Calculated properties

BaHfS₃ [R-3c, no. 167], (10-10) facet, film thickness 6.1 Å by r²SCAN => electron affinity χ 3.73 eV
W₂Mo₁₃ [P-1, no. 2], (110) facet, film thickness 8.4 Å by vdW-DF3-opt2 (remark: doubtful: a label or description may not fit the structure that was computed) => density of states within about 0.2 eV of the Fermi energy 0.877 states/eV per atom
BiInO3 [Pnma], Ge substituting for Bi, 1 in 8 by r²SCAN => M_tot per cell 1 μ_B, largest atomic spin magnetic moment 0.166 μ_B
ordered NbWSe₀.₅Te₃.₅ [P3m1, no. 156], Sb substituting for Te (SbTe) (site 6 of 7), 1/21 substitution by rMS-RPBEl (remark: doubtful: it includes the strain energy of another functional's geometry) => substitution energy 1.28 eV